Computed values

r2SCAN+rVV10 run on monoclinic HfP2S8 (C2/m) finished: theoretical band gap energy Eg of the free-standing monolayer = 1.19 eV, theoretical monolayer band gap with spin-orbit coupling = 1.19 eV
r2SCAN+rVV10 run on rhombohedral Ag2TcCl6 (silver technetium chloride) (R-3) finished: net magnetic moment μ = 0.00 μB/atom
r2SCAN run on monoclinic InGaZnO4 (indium gallium zinc oxide) (P2/m), tin dopant on a gallium site adjacent to a nitrogen dopant on an oxygen site, chemically ordered alloy finished: lowest energy found relative to the nearest-neighbour configuration for defects 3.79 Å apart in charge state 0 = 0.56 eV, lowest energy found relative to the nearest-neighbour configuration for defects 3.92 Å apart in charge state 0 = 0.58 eV, lowest energy found relative to the nearest-neighbour configuration for defects 3.94 Å apart in charge state 0 = 0.57 eV
r2SCAN+rVV10 run on tetragonal MnGa2Se4 (manganese gallium selenide) (P-42m), (110) slab, terminated by half a layer of MnSe2, with Se beneath, from the bulk band edges finished: electron affinity = 4.95 eV
r2SCAN run on orthorhombic NbWB3 (niobium tungsten boride) (Cmcm), (010) slab, W-terminated, with B beneath finished: mean tensile surface stress (τ11 + τ22)/2 = 3.4 N/m
r2SCAN+rVV10 on a learned potential's paths run on orthorhombic Sr5Sn2As6 (strontium tin arsenide) (Pbam), interstitial strontium (Sr_i) diffusion, ion charge: 2, path: the easiest that leads in all three directions finished: activation energy for migration in all three dimensions = 2.35 eV
r2SCAN with HSE06 band edges run on RbH2I3O9 (P1), Cl on O's site, site 1a at 0.0 0.58 0.06 finished: ZPL energy for hole capture by the 0 charge state = 2.55 eV, structural relaxation energy after a defect of charge 0 captures a hole = 1.42 eV, ⟨ħω⟩ (h⁺ capture, initial q = 0) = 43 meV, lower bound on the HR factor for hole capture at charge 0 = 32.9, classical barrier height Eb for nonradiative h⁺ capture at q = 0 = 0.22 eV, free-to-bound emission peak (radiative hole capture, initial q = 0) = 1.13 eV
HSE06 run on hexagonal BN, interstitial gold (Au_i) diffusion, 1- charge state finished: E_mig within the (0 0 1) plane = 0.31 eV
r2SCAN+rVV10 run on cubic Nd3Au3Bi4 intermetallic (I-43d), (211) slab, Au-terminated, with Bi beneath, from the bulk band edges (remark: 4f levels left out) finished: electron affinity = 4.19 eV
r2SCAN with HSE06 band edges run on YAM (Al2O9Y4), vacancy on the aluminum sublattice, at (0.22, 0.18, 0.63) on a 4e lattice site (remark: further charges may be stable) finished: no. of unpaired electrons for defect charge +3 = 0.00, no. of unpaired electrons for defect charge +2 = 1, no. of unpaired electrons for defect charge +1 = 0.00, no. of unpaired electrons for defect charge 0 = 1, no. of unpaired electrons for defect charge -3 = 0.00
r2SCAN run on Sr2Cu2ZnO2S2 (I4/mmm), neutral O vacancy, O-rich finished: ΔEf = 5.03 eV
r2SCAN+rVV10 run on 2H-Se2W, (0001) slab, Se-terminated, with W beneath, from the bulk band edges finished: VBM depth below vacuum = 5.03 eV [observed: ionisation energy = 5.3 eV ((0001) face, photoemission)]